Relaxed structures from a DFT study of interstitial O near the interface of amorphous HfO2 on amorphous In3GaZn2O8

They can include metastable forms and reference structures, such as a clean host or a free molecule. Learned potentials proposed many of the starting structures, and made any amorphous part.

A periodic cell (Ga20Hf80In60O321Zn40, charge -2), relaxed in HSE06:
521
Lattice="11 11 0 -11 11 0 0 0 26.6804" pbc="T T T"
O -5.753 14.346 0.027
In -9.196 9.231 0.172
In 1.772 9.198 0.31
O 4.355 16.756 0.31
O 4.318 5.819 0.35
O -5.93 10.982 0.49
O 4.17 11.205 0.579
O -7.465 8.277 0.699
O 3.587 8.345 0.741
Ga 0.837 4.027 0.772
Ga 0.772 15.133 0.756
O -0.456 5.383 0.938
O -0.595 16.447 0.919
In -1.383 1.722 0.963
In -1.387 12.9 0.951
Zn -5.937 12.778 1.111
Zn 4.911 12.903 1.121
O 0.437 18.765 1.077
O 0.442 7.8 1.163
O 6.757 9.842 1.345
O -3.961 5.294 1.436
Zn -4.042 7.387 1.387
O -3.995 16.42 1.442
Zn 6.835 7.55 1.533
O -3.519 9.69 1.464
O -2.103 7.362 1.554
O -2.183 18.494 1.639
In -1.311 9.418 1.783
O -10.104 10.17 1.831
In -1.05 20.294 1.837
O 0.602 2.531 1.941
O 0.803 10.271 1.873
In -9.038 11.92 1.912
O 1.899 16.117 1.945
O 1.949 5.044 1.965
In -6.045 9.514 1.952
O 0.495 13.696 1.958
In 3.707 6.568 2.133
In 4.731 9.708 2.088
Zn -5.235 15.085 2.055
In 3.682 17.555 2.069
Zn -3.719 11.425 2.324
In -2.083 5.265 2.357
Ga 0.749 6.429 2.414
O 9.294 11.18 2.405
O -7.434 13.143 2.449
In -2.185 16.377 2.408
Ga 0.752 17.522 2.443
O -1.694 11.438 2.474
In 1.745 12.043 2.467
O -4.569 13.26 2.482
O 3.397 13.272 2.498
Zn 5.866 15.2 2.45
O -1.879 3.156 2.683
O -5.57 7.622 2.727
O 6.052 13.331 2.724
O -1.918 14.313 2.803
O 5.36 7.697 2.908
O -7.762 10.414 2.927
Zn 7.44 10.753 2.919
O 3.068 10.484 3.206
Zn 2.972 3.818 3.269
O 2.146 7.334 3.266
Zn 2.953 14.945 3.32
O 2.186 18.355 3.273
O 4.602 4.984 3.361
O 4.548 16.125 3.471
O -5.176 10.708 3.565
O -0.528 6.046 3.656
O -0.495 16.938 3.652
In 1.567 9.188 3.808
In -9.246 9.275 3.787
O 5.705 10.695 3.818
Zn 7.648 13.467 3.831
O -0.677 9.15 3.895
Zn -6.721 11.874 3.862
Zn 4.491 12.225 3.855
Zn -3.315 13.483 3.943
O -0.313 19.947 3.882
In -0.076 3.106 4.022
In -0.095 14.586 4.001
O -3.125 5.647 4.212
O 8.172 9.26 4.229
O 0.566 1.086 4.332
O 0.622 12.413 4.317
O -3.102 16.863 4.377
In -1.049 11.157 4.538
In 9.841 10.806 4.614
O 1.765 3.87 4.747
In 5.591 6.387 4.73
In -5.243 6.618 4.657
In -1.769 7.426 4.655
In -1.755 18.517 4.662
O -3.719 8.123 4.839
O 8.131 11.906 4.837
O 1.793 15.03 4.838
O -2.976 11.677 4.915
In -4.346 9.955 5.353
In 6.516 9.639 5.505
O -7.576 12.243 5.497
O 3.466 12.47 5.466
O -1.232 3.691 5.62
O 6.976 14.17 5.618
O -3.855 14.057 5.677
O -1.208 14.807 5.702
O 3.828 17.936 5.716
Ga -2.94 4.677 5.816
O 3.687 6.74 5.829
O 1.803 9.065 5.861
O -9.088 9.31 5.863
Ga -2.976 15.696 5.925
O 6.46 7.711 6.052
In 2.49 5.072 6.277
In -9.527 12.022 6.257
In 1.528 12.389 6.253
In 2.592 16.317 6.263
O -4.704 5.573 6.356
O -6.217 9.689 6.385
O -4.821 16.221 6.413
O 4.575 9.735 6.462
O -0.27 11.105 6.529
O -1.164 7.972 6.55
Ga 3.339 8.359 6.634
Ga -7.601 8.465 6.629
O 10.599 10.926 6.592
O -1.119 18.912 6.574
Ga 4.207 11.485 6.839
In 7.604 12.478 6.786
Ga -6.776 11.38 6.925
In -3.331 12.422 6.937
Zn 5.488 14.637 6.874
Zn 0.261 9.196 6.998
Zn -5.525 14.478 6.95
Zn 0.34 20.108 7.045
O -3.455 10.351 7.19
O 7.428 10.448 7.201
O -5.405 12.484 7.333
O -2.222 5.33 7.415
O 5.553 12.601 7.382
O 3.716 4.04 7.524
O 0.943 5.458 7.534
O 3.815 15.284 7.519
O 1.014 16.594 7.517
O -2.276 16.322 7.554
In -0.517 3.928 7.669
Zn 6.152 6.675 7.706
In -0.449 15.067 7.694
O 0.772 2.201 7.899
Ga -1.917 7.067 7.921
O -8.299 11.291 7.918
O 2.691 11.463 7.874
O 0.836 13.384 7.948
Ga -1.907 18.07 7.967
O -2.015 2.288 8.072
O -1.919 13.303 8.115
Zn -4.643 6.089 8.175
O 2.87 19.102 8.358
O 2.966 8.082 8.475
In -0.674 11.567 8.582
In 10.248 11.555 8.586
O -3.5 7.601 8.746
O 7.541 7.696 8.767
O 6.329 15.096 8.815
O 0.562 9.752 8.88
O 0.492 20.745 8.919
Zn 1.355 6.627 9.034
O -4.774 14.612 8.954
Zn 1.463 17.75 9.045
In -3.951 9.783 9.106
In 7.039 9.823 9.123
O -0.669 7.011 9.268
Zn -8.92 12.953 9.347
O -0.62 18.032 9.3
In 2.669 9.983 9.426
Zn 5.395 12.368 9.373
Zn -5.509 12.458 9.391
Zn 2.11 13.059 9.394
In 4.344 4.403 9.503
O 5.332 6.381 9.518
In -8.349 9.842 9.545
O -6.052 10.448 9.567
O 4.915 10.447 9.597
In 4.317 15.507 9.558
O -1.866 9.998 9.728
O -3.688 11.97 9.702
In -2.94 14.397 9.734
In -3.014 3.327 9.764
O -1.02 4.227 9.792
O -5.734 6.439 9.841
O 9.049 10.062 9.79
O 7.239 12.17 9.804
O -0.937 15.257 9.815
O -7.078 13.404 9.901
O 3.991 13.51 9.916
O 2.722 5.623 10.199
Ga -0.464 8.764 10.272
O 2.669 16.669 10.284
Ga -0.504 19.798 10.292
O -0.603 1.234 10.525
In 3.797 7.352 10.536
O -0.53 12.205 10.521
O 1.213 7.816 10.746
O 2.327 11.524 10.748
Ga -1.232 5.905 10.786
In 6.975 7.048 10.837
O -8.747 11.461 10.764
Ga -1.208 16.924 10.793
O 1.276 18.981 10.783
In -3.989 7.103 10.968
O -4.367 9.117 11.142
O 6.529 9.052 11.097
O -3.012 16.27 11.122
In 3.773 18.22 11.13
O 1.613 2.995 11.17
O -3.023 5.29 11.18
O 1.65 14.011 11.206
In -2.414 11.544 11.252
In 8.539 11.602 11.317
O -1.88 18.662 11.327
O -1.848 7.666 11.353
O 3.471 9.108 11.494
Ga -5.851 10.176 11.493
In -0.404 3.055 11.613
O -7.442 9.175 11.56
Ga 5.079 10.127 11.559
In -0.385 14.036 11.592
O -2.494 13.69 11.716
O -2.513 2.723 11.788
Zn -10.293 11.38 11.855
Zn 0.789 11.378 11.873
In -7.474 12.911 11.919
In 3.568 12.956 11.948
O 4.018 4.036 12.105
In 2.046 4.819 12.062
O -0.131 9.672 12.084
In 2.034 15.817 12.141
O -0.241 20.683 12.121
O -0.136 5.23 12.156
O -5.583 11.894 12.242
O 4.037 15.082 12.163
O -0.143 16.243 12.186
O 5.276 6.755 12.345
O 5.386 11.88 12.255
O -5.599 6.776 12.549
In 1.374 8.277 12.765
In 1.288 19.33 12.83
Zn -2.919 4.267 12.925
Zn -2.959 15.209 12.864
O 7.994 10.65 13.027
O -2.882 10.701 13.041
In -1.831 8.791 13.111
In -1.935 19.765 13.089
O -0.221 1.5 13.174
Ga 4.968 5.131 13.179
O -0.182 12.524 13.152
O 2.588 17.611 13.211
Ga 4.997 16.124 13.287
O 2.261 6.446 13.43
O 5.148 9.831 13.626
O -8.398 11.997 13.569
O 2.596 12.007 13.561
O -5.792 9.863 13.685
O -4.614 15.139 13.746
O 6.419 15.128 13.813
O 1.22 3.886 13.93
O -0.298 7.533 13.913
Zn 5.781 7.992 13.854
O -0.346 18.495 13.884
Zn -5.115 8.064 13.988
O 1.218 14.937 13.963
O 7.648 7.7 14.06
O -3.258 7.784 14.135
Hf -4.632 11.409 14.198
Hf 6.332 11.386 14.205
Zn -7.618 10.37 14.33
Zn 3.348 10.368 14.345
O -1.73 4.637 14.412
Hf 0.089 5.622 14.374
O -1.818 15.583 14.395
Hf -0.047 16.582 14.38
Hf 1.185 2.03 14.679
O -8.773 8.777 14.679
O 2.246 8.76 14.666
Zn -1.219 11.72 14.679
Zn 9.787 11.727 14.749
Hf 1.18 13.036 14.693
O 4.34 5.32 14.943
O 4.34 16.316 15.027
O -5.784 12.925 15.07
O 5.233 12.938 15.097
Hf 3.106 6.96 15.364
O -10.515 10.937 15.403
O 0.484 10.955 15.39
O -2.92 11.438 15.396
O 8.055 11.448 15.393
Hf 3.143 17.998 15.354
Zn -2.75 17.708 15.54
Zn -2.65 6.744 15.576
O 4.887 7.954 15.624
O -0.559 2.429 15.696
O -6.104 7.993 15.682
O -0.567 13.438 15.656
Hf -5.191 14.904 15.715
Hf 5.857 14.905 15.779
O 1.476 16.929 15.818
O 1.535 5.812 15.945
O 5.812 10.739 16.144
O -5.126 10.774 16.189
O -8.539 13.38 16.227
O 2.467 13.398 16.223
O -1.017 16.95 16.242
O -0.939 5.976 16.265
O -7.872 10.727 16.294
O 3.098 10.745 16.293
Hf -1.711 3.905 16.418
O -4 5.457 16.38
O -3.523 13.805 16.351
O 7.519 13.823 16.392
Hf -1.762 14.86 16.419
O -4.054 16.435 16.374
Hf -9.616 9.736 16.673
Hf 1.367 9.741 16.674
Hf -6.645 12.224 16.831
Hf 4.343 12.226 16.835
O 7.639 7.937 17.037
O -3.341 7.939 17.094
Hf -5.173 8.944 17.209
Hf 5.798 8.911 17.153
O 2.478 7.84 17.28
Hf -3.213 11.924 17.31
Hf 7.803 11.934 17.323
O -6.315 14.397 17.312
O 4.681 14.394 17.337
O 2.499 18.829 17.276
O -0.201 8.303 17.413
O -0.202 19.293 17.374
O 0.125 4.1 17.629
O 0.146 15.128 17.579
Hf 0.641 17.422 17.639
Hf 0.654 6.431 17.692
O -1.53 10.685 17.692
O 9.484 10.689 17.664
Hf 2.003 3.318 17.905
Hf 2.022 14.328 17.909
O -2.351 4.657 18.221
O -1.745 13.095 18.213
O -2.368 15.656 18.201
O -1.763 2.059 18.294
O -5.05 12.274 18.305
O 5.949 12.271 18.307
Hf -3.928 17.015 18.334
Hf -1.967 19.811 18.324
Hf -3.895 6.026 18.351
O -5.679 7.391 18.426
O 5.301 7.372 18.4
Hf -1.95 8.811 18.384
O -6.483 9.896 18.54
O 4.498 9.877 18.501
O -3.766 10.03 18.546
O 7.218 10.026 18.481
O -9.697 10.662 18.481
O 1.29 10.691 18.467
O 2.194 5.163 18.743
O -7.625 12.905 18.673
O 3.364 12.897 18.674
O 2.19 16.194 18.706
O 0.908 2.12 19.128
O 0.895 13.155 19.116
Hf -0.505 0.557 19.238
Hf -0.502 11.576 19.225
O -5.006 15.793 19.33
O 5.98 15.817 19.313
Hf -7.366 8.15 19.377
Hf 3.626 8.142 19.388
Hf -5.751 13.98 19.423
Hf 5.252 14.001 19.448
Hf -0.943 14.695 19.406
Hf -0.952 3.663 19.451
O -0.302 5.87 19.532
O -2.64 7.179 19.526
O -0.312 16.899 19.485
O -2.653 18.186 19.464
O 1.517 18.729 19.745
O 1.516 7.71 19.761
O -0.965 9.482 20.04
Hf 5.889 10.694 19.993
O -0.991 20.485 20
Hf -5.054 10.691 20.073
Hf -8.477 11.668 20.074
Hf 2.502 11.687 20.096
O -4.165 13.39 20.486
O 6.834 13.46 20.513
Hf 1.54 16.798 20.63
O -1.146 1.923 20.729
O -2.282 4.486 20.75
Hf 1.551 5.77 20.654
O 3.644 6.565 20.672
O -8.258 9.707 20.739
O 2.729 9.72 20.736
O -6.466 12.019 20.713
O 4.522 12.043 20.714
O -1.18 12.958 20.674
O -2.279 15.505 20.714
O 3.646 17.578 20.664
O -5.897 9.026 20.907
O 5.091 9.024 20.875
O 0.498 3.978 21.04
O -10.335 11.176 20.999
O 0.648 11.2 20.991
O 0.481 15.033 21.003
O -6.668 14.66 21.149
Hf -1.693 17.35 21.119
Hf -1.668 6.324 21.159
Hf 0.745 9.081 21.224
O 4.315 14.694 21.157
Hf 0.724 20.075 21.187
O 7.325 10.654 21.331
O -3.634 10.602 21.444
O -8.665 12.904 21.716
O 2.291 12.953 21.708
O 0.141 6.959 21.908
O 0.117 17.988 21.868
Hf -3.504 14.46 21.957
Hf 7.486 14.479 22.025
O -2.975 18.621 22.031
Hf 0.359 2.131 22.077
O -2.851 7.627 22.144
Hf 0.287 13.189 22.059
Hf 4.407 5.455 22.23
Hf 4.416 16.499 22.232
O -4.565 5.219 22.399
O -4.572 16.168 22.354
O 2.286 5.575 22.534
O 2.273 16.645 22.529
Hf -7.076 9.124 22.579
Hf 3.972 9.091 22.599
Hf 8.245 9.532 22.588
Hf -2.649 9.547 22.725
Hf -6.804 13.13 22.651
Hf 4.136 13.154 22.657
O 2.046 8.499 22.823
O 1.98 19.557 22.811
O -0.749 20.406 22.786
O -0.628 9.416 22.871
O -2.148 16.426 23.043
O -2.115 5.329 23.096
O -6.752 11.011 23.107
O 4.155 11.035 23.088
O 4.966 7.309 23.199
O -4.759 13.317 23.242
O -2.063 13.652 23.231
O -2.138 2.593 23.31
O -6.184 7.375 23.277
O 6.163 13.323 23.259
O 0.435 11.836 23.643
O 4.05 15.063 23.642
O 0.623 0.654 23.728
O -6.918 15.006 23.651
Hf -3.803 17.615 23.73
O 0.43 3.204 23.821
Hf -3.664 6.59 23.819
Hf 1.366 6.808 23.842
O 0.423 14.367 23.781
Hf 1.368 17.874 23.817
O 7.306 8.679 24.17
O 8.583 10.907 24.207
O -3.616 8.65 24.286
O -2.257 10.905 24.306
Hf -1.315 15.278 24.516
Hf -1.27 4.159 24.575
Hf -3.374 12.665 24.64
O -7.721 12.813 24.567
O 3.166 12.879 24.591
Hf 7.493 12.683 24.713
Hf -0.51 21.262 24.687
O 3.966 9.109 24.754
O -7.253 9.186 24.846
Hf -0.226 10.258 24.778
O -0.012 5.799 24.936
O -4.795 11.178 24.917
O -0.072 16.962 24.902
O -5.181 5.826 25.007
O 2.889 6.266 25.002
O -5.259 16.715 24.978
O 2.827 17.316 25.044
O 6.031 11.194 25.149
O 0.584 8.312 25.244
Hf -6.813 11.094 25.237
Hf 3.946 11.075 25.213
Hf 1.082 13.001 25.194
O 0.584 19.53 25.224
Hf 1.211 1.874 25.271
O -2.99 14.508 25.427
O -2.596 17.226 25.443
O -2.979 3.495 25.497
O -2.523 6.269 25.487
O 1.884 10.717 25.547
Hf 3.883 4.356 25.622
Hf -6.458 7.384 25.583
Hf 4.574 7.369 25.619
Hf 3.815 15.316 25.609
Hf 7.304 9.855 26.035
Hf -3.597 9.909 26.067
O -0.098 0.538 26.198
O -0.391 3.073 26.232
O -0.231 11.762 26.207
O -0.44 14.254 26.183
O 2.18 3.505 26.277
Zn -4.264 4.66 26.322
O -1.569 9.201 26.254
O 2.123 14.53 26.302
Zn -4.083 15.839 26.285
Hf -1.002 18.108 26.35
O -1.705 20.165 26.267
Hf -0.898 7.09 26.356
O 6.26 8.086 26.394
O 5.252 14.2 26.423
O -4.901 8.322 26.533
O -8.56 11.313 26.468
O 8.025 11.924 26.559
O -3.062 12.004 26.63
